Computed values

Calculations on a-In-Zn-O (cation ratio In:Zn = 1:3) (pristine structure) with HSE06 on r²SCAN geometries (remark: such values missed their lab check, which had only other elements; a learned potential made the glass) yield a mean size of the quadrupole coupling C_Q of ¹¹⁵In (mean over 7 quenched samples) of 199 MHz, a mean size of the quadrupole coupling C_Q of ¹¹⁵In (lowest of 7 quenched samples) of 189 MHz, a mean size of the quadrupole coupling C_Q of ¹¹⁵In (highest of 7 quenched samples) of 210 MHz and a scatter (1σ) of the mean size of the quadrupole coupling C_Q of ¹¹⁵In (over 7 quenched samples) of 8 MHz.